AM05 run on calcite CaCO₃ in R3̄c finished: electron effective mass = 1.82 m₀
LDA run on zinc-blende CdS, (111) plane strained biaxially by -2.25%, remaining dimensions unchanged finished: electron effective mass = 0.13 m₀ [experiment: unstrained CdS (wurtzite, zincblende): electron mass = 0.21 m_e (300 K)]